DFT (PBE) predicts that ordered RuCl1.5Br1.5 (Amm2, No. 38) (+2.4% biaxial strain in the (001) plane, other dimensions held) has a DOS near EF (about ±0.2 eV) of 0.861 states/eV per atom.
DFT (PBEsol) predicts that tungsten dichloride dioxide (WO2Cl2) (Pmc21, No. 26) (-3% uniaxial strain along [100], other dimensions held) (remark: doubtful) has a directionally averaged hole effective mass (harmonic mean) of 1.561 mₑ.
MACE-MPA-0 (machine-learned potential) gives cubic cesium cadmium bromide a polycrystalline longitudinal elastic wave velocity vl of 2.966 km s⁻¹, a shear sound speed (polycrystalline) of 1.634 km s⁻¹ and a Debye temperature derived from elastic moduli of 164.3 K.
SevenNet-l3i5+D3(BJ) (machine-learned potential) predicts that CeCuSnH (P-3m1) has a C44 of 45.00 GPa, a Poisson's ratio (Hill) of 0.333, a polycrystalline longitudinal elastic wave velocity vl of 4.051 km s⁻¹, a shear sound speed (polycrystalline) of 2.027 km s⁻¹ and a Debye temperature derived from elastic moduli of 261.6 K.
PBE+D3(BJ) predicts that vanadium pentoxide (V2O5) (P-1, No. 2) (+1% biaxial strain in the (100) plane) has a distance from O to its farthest first-shell neighbor of 2.021 angstrom and a relative change in the (100) interplanar spacing of -1.791 %.
DFT (PBE) predicts that Na2In2S3 (C2/m) has an average electron effective mass of 0.25 mₑ.
DFT (PBEsol) gives Ti2TaHfSi4 (titanium tantalum hafnium silicide) (Pmmm, No. 47) (+2% biaxial strain in the (001) plane, other dimensions held) a DOS near EF (about ±0.2 eV) of 0.577 states/eV per atom, an E_strained − E_unstrained of 10.67 meV atom⁻¹ and an avg. in-plane stress (+ = tension) of 5.470 GPa.
r2SCAN+D3(BJ) gives Nb1 Re1 S8 V1 W1 (Pmm2, No. 25) an E_f of -0.94 eV/atom.